First-principles data

hcp Mn (space group P63/mmc); GGA-PBEsol; theoretical bandgap energy: 0.00 eV; vs lab value: Mn (phase not stated): band gap = 0 eV (a metal, no gap)
Sb2Se3 (space group Pnma, orthorhombic), (100)-plane biaxial strain: +1.5%, cell clamped out of plane; PET-MAD-S 1.6+D3(BJ) (machine-learned potential); strain energy: 2.664 meV atom⁻¹; avg. in-plane stress (+ = tension): 0.972 GPa
TiSiO4 (space group P21/c); vdW-DF-cx; theoretical bandgap energy: 1.47 eV
ordered Sn0.25Si0.25Ge0.5 (space group I-42d, tetragonal), (001)-plane biaxial strain: +3%, cell clamped out of plane; GGA-PBE; theoretical bandgap energy: 0.00 eV
PbGe2SnTe5 (space group P3m1, trigonal); LDA (remark: doubtful); DOS within ~0.2 eV of EF: 0.503 states/eV per atom
MnFeSb (space group P4/nmm, tetragonal); PET-OMat-S (machine-learned potential); bulk modulus B0: 87 GPa
ordered AlP0.5Sb0.5 (space group R3m, rhombohedral); RPBE (remark: doubtful: it includes the strain energy of another functional's geometry); heat of formation: -0.31 eV per atom
Pb5SiC2 (space group P3m1, trigonal), +1.5% biaxial strain parallel to (0001); r²SCAN; mean atomic volume: 23.7 Å³ per atom
KLaSn2O6 (space group P4/mmm, tetragonal); r²SCAN (remark: doubtful); hole effective mass (harmonic mean over directions): 1.958 m_0
TiNb3CN3 (space group P4/mmm, tetragonal), -2% biaxial strain parallel to (001); PET-OMat-S (machine-learned potential); strain energy: 19.10 meV atom⁻¹; avg. in-plane stress (+ = tension): -14.90 GPa
MgGeO2 (space group P3m1); r²SCAN; electron band mass: 0.62 m_0
TaW (space group Cmmm, orthorhombic), [010] axis strained by -4.5%, remaining dimensions unchanged; r²SCAN; min. optical phonon freq. at Γ (imag. as negative): 141.2 cm^-1
CdCoF4 (space group Cmmm, orthorhombic), magnetic moments reversed on every other (001) plane; GGA-PBEsol; maximum spin magnetic moment on a single atom: 2.525 μ_B; energy relative to the ferromagnetically initialized state: -9.44 meV per Co atom
ScN (space group F-43m, cubic), lattice fixed to that of InN; r²SCAN; VRH Poisson's ratio: 0.308; longitudinal acoustic velocity (polycrystalline average): 7.641 km/s; polycrystalline transverse sound velocity: 4.027 km/s; θD from elastic constants: 535.6 K; vs lab value: unstrained ScN (Fm-3m): Debye temperature = 721 K
CSi2 (space group C2/m, monoclinic), -0.8% biaxial strain parallel to (100); CHGNet 0.3.0 (machine-learned potential); strain energy: 1.097 meV atom⁻¹; avg. in-plane stress (+ = tension): -1.503 GPa
PbO, freestanding sheet; HSE; theoretical bandgap energy: 3.40 eV
GeSiO4 (space group C2221), +1.2% shear strain between [010] and [100]; HSE06@PBE; theoretical smallest direct gap: 5.942 eV
Cd5MgS2Se4 (space group P3m1, trigonal); PBE+D3; heat of formation: -0.77 eV per atom
LaSb5O12 (space group R-3m, rhombohedral), +2.4% biaxial strain parallel to (0001); revPBE; strain energy: 9.663 meV atom⁻¹; avg. in-plane stress (+ = tension): 4.065 GPa
matlockite PbFCl; r²SCAN; melting temperature: 795.5 K; vs lab value: melting point = 874 K (PbFCl type)
Hg2Cd2SeSTe2 (space group Pmm2, orthorhombic), +0.5% biaxial strain parallel to (001); LDA; unit-cell edge length a: 4.403 angstrom; b-axis lattice constant: 17.64 angstrom; lattice parameter c: 6.108 angstrom; density: 6.945 g/cm3; mean nearest-neighbour distance: 2.630 angstrom; shortest Hg–neighbor distance in the first coordination shell: 2.587 angstrom
Si2GeO6 (space group C2, monoclinic), +3% biaxial strain parallel to (001); GGA-PBE; mean atomic volume: 14.3 Å³ per atom
Ge2ZrTiO6 (space group I4mm, tetragonal), at a pressure of 5 GPa; r²SCAN; theoretical smallest direct gap: 2.647 eV
CuAl (space group P-6m2, hexagonal), -1.5% axial strain in the [0001] direction; GGA-PBE (remark: without LO-TO splitting); highest optical phonon frequency at Γ: 313 cm^-1